Calculated properties

Hf4IrAu [P4/mmm, No. 123] was studied in r²SCAN, where its unscreened intraband plasma energy equals 3.72 eV, its lowest bare plasma energy over all polarisations equals 2.52 eV, its lowest bulk plasmon energy equals 13.83 eV, its solar absorptance at zero transmittance equals 43 %, its VLT (10 nm film) equals 23 % and its bandwidth of hyperbolic dispersion equals 0.00 eV.